a-InGaZnO4 at a low density of 4.75 g/cm³, O atom (bonded to 1 Ga and 2 Zn; 3.80 Å from the defect) at interstitial H (charge -1; as H on metal; nearest metals Ga at 1.6 Å, In at 2.3 Å, Zn at 2.7 Å, Ga at 3.0 Å and Ga at 3.0 Å) by HSE06 on r2SCAN geometries (remark: such values missed their lab check; a learned potential made the glass; usually not the lowest form at this charge; includes a lasting rearrangement of the glass) => quadrupole coupling C_Q of ¹⁷O 5.57 MHz